Calculated properties

| Compound | System | Functional | Remark | Result |
|---|---|---|---|---|
| thermal ALD of Rh on Rh(211) from Rh(acac)3, then N2H4 | doses: 10 Pa for 2 s then 100 Pa for 10 s, with 5 s purges, acac: acetylacetonate | a mean-field microkinetic model on rev-vdW-DF2 (worse than guessing on published processes) | this model missed its lab check; every site acts as a step edge in the model; the model has no sink for the precursor's carbon, so any that stays limits growth; self-limited growth, with solid C favoured; not yet steady | net Rh gain per ALD cycle at a substrate temperature of 200 °C 0.19 atoms/nm² |
| RhSi growth by thermal atomic layer deposition with alternating Rh(acac)3 (first) and SiH3N(CH3)2 (second) exposures on silicon-terminated, (011)-oriented RhSi in the MnP structure (b < a < c) | doses: 10 Pa for 2 s then 100 Pa for 10 s, with 5 s purges, acac: acetylacetonate | a mean-field microkinetic model on r2SCAN+rVV10//rev-vdW-DF2 (worse than guessing on published processes) | this model missed its lab check; growth from the precursor alone may be false; the model has no sink for the precursor's carbon, so any that stays limits growth; no growth of RhSi, with solid SiC favoured; that may be false, as this functional puts deposition too far uphill | net Rh gain per ALD cycle at a substrate temperature of 100 °C 0.00 atoms/nm²; net Si gain per ALD cycle at a substrate temperature of 100 °C 0.00 atoms/nm² |